First-principles data

Within PBEsol, HgZnSeTe [P3m1] (on the lattice of CdZnSeTe) (remark: without LO-TO splitting) is found to have a top optical phonon of 178 cm-1. Within r²SCAN, Ta2Nb2C3Si [R3m] (+0.75% uniaxial strain along [0001]) is found to have a density of states within about 0.2 eV of the Fermi level of 0.493 states/eV per atom. YAlN2 [R3m] was studied in PBEsol, where its hole mass (harmonic mean over directions) equals 2.305 m_e. MnFeNi2 [C2/m] (+1% uniaxial strain along [100]) was studied in PBE (remark: not the ground state), where its net moment equals 1.38 μB/atom. Ti3MoSi3Ge [Pm] (+2% biaxial strain in the (001) plane, other dimensions held) was studied in PBEsol, where its density of states within about 0.2 eV of the Fermi level equals 0.628 states/eV per atom, its energy relative to the unstrained cell equals 9.045 meV/atom and its mean in-plane stress, positive in tension equals 5.344 GPa. rhombohedral perovskite CsGeBr3 (-1% biaxial strain in the (0001) plane) was studied in GLLB-SC, where its computed smallest direct gap equals 2.507 eV. Within MACE-MPA-0 (machine-learned potential), Sr2ScTaO6 [C2/c] (+1% biaxial strain in the (001) plane) is found to have a volume of 13.7 Å³/atom. NbHf2C2N [P3m1] was studied in MACE-MPA-0 (machine-learned potential), where its lowest optical phonon at the zone centre (negative if imaginary) equals 96.27 cm⁻¹.